| compound | space group | theory | calculated band gap [eV] | measured |
|---|---|---|---|---|
| ZnAlGaSe4 | I-4 | PBEsol | 1.89 | - |
| β-PbO | - | revPBE+D3(BJ) | 1.88 | band gap = 2.7 eV (orthorhombic, indirect) |